Task: estimate the r2SCAN result for hafnium trifluoride (Pnma).
Answer: calculated band gap 1.28 eV

Task: estimate the an optimally tuned hybrid with spin-orbit coupling result for LiSiSe2 (P-1).
Answer: calculated band gap 3.32 eV

Q: What does HSE06 give for O₄PoSi (I4₁/amd)?
A: The calculated band gap is 5.13 eV.

Q: What does HSE06+D3 give for ordered In₀.₂₅Ga₀.₅Al₀.₂₅As (I-42m)?
A: The calculated band gap is 1.58 eV.

Q: What does r2SCAN give for Cu₃₁Ga₁₄Zn₆ (R3m)?
A: The calculated band gap is 0.00 eV.

Q: What does r2SCANh give for CuS₁₄TlZn₁₂ (P1)?
A: The calculated band gap is 1.80 eV.

Q: What does evGW0 give for In₂O₈PV (Amm2)?
A: The calculated band gap is 5.72 eV.

Task: estimate the HSE06 result for Na2Cd3GeO6 (C2/m).
Answer: calculated band gap 2.19 eV